We ran scalar-relativistic r²SCAN on an isolated system of one neutral calcium atom and one neutral niobium atom (putative electronic ground state) and found that its relative energy E_rel of the second-lowest vs. the lowest electronic configuration found at 0.25 Å is 0.04 eV, its relative energy E_rel of the second-lowest vs. the lowest electronic configuration found at 0.35 Å is 0.25 eV, its relative energy E_rel of the second-lowest vs. the lowest electronic configuration found at 0.45 Å is 0.56 eV, its relative energy E_rel of the second-lowest vs. the lowest electronic configuration found at 0.5 Å is 0.64 eV, its relative energy E_rel of the second-lowest vs. the lowest electronic configuration found at 0.8 Å is 0.39 eV and its relative energy E_rel of the second-lowest vs. the lowest electronic configuration found at 1 Å is 0.76 eV.